First-principles data

| Formula | Space group | System | Theory | Remark | ΔE_seg (smaller-volume site in the fault plane, negative = segregation favored) [eV] | Minimum segregation energy among sites near the fault, negative if attractive [eV] |
|---|---|---|---|---|---|---|
| Ru | P63/mmc | Zr on Ru's site at the coherent twin boundary on (10-11) | PBEsol on r²SCAN geometries | not checked against measurements; the reference site may not be converged | 0.292 | -0.606 |